SrSb4O6Br2 in I4/mmm; r2SCAN+D3(BJ); hole effective mass (harmonic mean over directions) 1.080 m₀
tetragonal Cr5Re2 in I4/mmm, No. 139; PET-OMat-S (machine-learned potential); ΔEf 0.04 eV per atom
triclinic C9H8BrNO2 in P-1, No. 2, at 8 GPa; r2SCAN+D4; hole effective mass (harmonic mean over directions) 0.726 m₀
BaSr3O8 in Fmmm; vdW-DF; cell volume per atom 16.9 Å3/atom